DFT results

Compound, System, Theory, Remark, in-plane optical dielectric constant (perpendicular to c), ε∞ (E ∥ c)
"(Ca, Zr)-codoped w-AlN with Ca on 8.33% and Zr on 8.33% of cation sites", "(0001)-oriented film at -3% biaxial strain, single Al40Ca4Zr4N48 special quasirandom structure", DFT (r2SCAN), the same calculation in r2SCAN+rVV10 missed its lab check, 4.65, 4.90
wurtzite-structure AlN with 41.7% of its cation sites occupied by Gd, "σ = 0, single SQS configuration, Al28Gd20N48", hybrid DFT (HSE06), the same calculation in r2SCAN+rVV10 missed its lab check, 5.30, 5.37